Computed values

| Crystal | Case | Method | Remark | Trap depth Ec − Et (+/0) [eV] | Trap depth Ec − Et (0/−) [eV] | Trap level Et − Ev (+/0) [eV] | Trap level Et − Ev (0/−) [eV] |
|---|---|---|---|---|---|---|---|
| N_O in low-density a-InGaZnO4 (5.24 g/cm³) | mean over 3 sites with 1 In + 1 Ga + 1 Zn around the replaced O | HSE06 | a learned potential made the glass; not checked against measurements, and a related check on crystals missed; a single hole may be bound too weakly | 1.77 | 0.98 | 0.83 | 1.62 |